Simulation summary

crystal  system  method  remark  energy relative to the monoclinic phase [meV per formula unit]
antipolar orthorhombic (Pbca) HfO2 with Al on 9.38% of the cation sites and P on 9.38% of the cation sites  stress-free, one quasi-random Hf26Al3P3O64 cell  r2SCAN+rVV10  not checked against measurements  165.6